compound, case, theory, remark, energy to desorb the etch product [eV]
amorphous-state HfF4, "reaction HfCl4* → Hf vacancy + HfCl4(g) at a top Hf atom (originally bonded to 6 F), 1.39 nm² surface cell", RPBE//r²SCAN+rVV10, not checked against measurements; a state may be metastable; one site of one small amorphous model, -0.55